DFT results

## dinickel silicide (Ni₂Si) (space group Pnma), Niᵢ defect, near-⟨001⟩ Ni-Ni split interstitial on the Ni site
RPBE + dilute-defect thermodynamics with r2SCAN vibrations results
remark: not checked against measurements
log10 ceq (per lattice site) at 400 °C, stoichiometric composition: -19.9
log10 of the equilibrium defect concentration per lattice site at 400 °C with 0.2 at.% excess Ni: -18.6
log10 of the equilibrium defect concentration per lattice site at 400 °C with 0.2 at.% excess Si: -23.8